| Crystal | Symmetry | Method | Reflectance (450 nm) [%] | Reflectance (550 nm) [%] | Reflectance (633 nm) [%] | Reflectance (650 nm) [%] |
|---|---|---|---|---|---|---|
| CaFe4P12 | Im-3, no. 204 | DFT (r2SCAN) | 47 | 45 | 40 | 40 |
| PtBi2Se | R-3m, no. 166 | r2SCAN+rVV10 | 67 | 74 | 69 | 68 |
| Ca2Rh5GaB2 | P4/mbm | DFT (r2SCAN) | 39 | 48 | 47 | 47 |
| YPd5Ag2 | I4/mmm, no. 139 | DFT (r2SCAN) | 51 | 57 | 57 | 57 |
| Ba2Pd6CuSb | C2/m, no. 12 | DFT (r2SCAN) | 51 | 54 | 51 | 51 |
| Y2AuGe | P21/m, no. 11 | DFT (r2SCAN) | 43 | 49 | 48 | 48 |
| Ba5Ga2Al3Ge | P-6m2 | DFT (r2SCAN) | 47 | 52 | 51 | 52 |
| ThNiAl | P-62m, no. 189 | DFT (r2SCAN) | 57 | 55 | 62 | 62 |
| Ca2Ge3 | Cmcm | DFT (r2SCAN) | 41 | 43 | 43 | 43 |
| Mg2Ni2Al | Immm | DFT (r2SCAN) | 52 | 56 | 58 | 58 |
| YScAg6 | C2/m, no. 12 | DFT (r2SCAN) | 42 | 50 | 56 | 57 |
| Mn2RuN | R3m, no. 160 | DFT (r2SCAN) | 59 | 58 | 58 | 59 |
| MgRh6SiAs3 | P-6m2, no. 187 | DFT (r2SCAN) | 47 | 48 | 50 | 51 |
| NbV3Ru2 | Cmmm, no. 65 | DFT (r2SCAN) | 63 | 63 | 64 | 64 |
| Pd2Pt3Zn3 | Immm, no. 71 | DFT (r2SCAN) | 63 | 66 | 64 | 64 |
| Ag8In4Ga | Pmm2 | DFT (r2SCAN) | 75 | 80 | 82 | 83 |